Crystal; Symmetry; Theory; Calculated electronic band gap [eV]
V6Ga2C; #139; r2SCAN+SOC; 0.00